Simulation summary

r2SCAN molecular dynamics predicts that the recoil ejection of Si(CH3)3 from the surface of amorphous SiO2 with 2.1 OSiMe3 and 2.1 OH groups per nm² (Si(CH3)3 with 1 Si-O bond to the surface given 11.59 eV of translational energy straight out along the normal, its Si starting 2.09 Å under the highest atom, single run in a 1.45 nm² cell at 0 K) (remark: a learned potential made the glass) has a z(10.3 fs) − z(0) for Si(CH3)3 of 0.550 Å, a z(20.8 fs) − z(0) for Si(CH3)3 of 1.06 Å, a z(31.3 fs) − z(0) for Si(CH3)3 of 1.5 Å, a z(44.8 fs) − z(0) for Si(CH3)3 of 2 Å, a z(61.3 fs) − z(0) for Si(CH3)3 of 2.52 Å and a z(80.8 fs) − z(0) for Si(CH3)3 of 3.01 Å.